First-principles data

When Rb2Ca2PAs (space group P4mm) is calculated with r²SCANh, the calculated smallest valence-to-conduction band gap at the same k-point is 2.537 eV.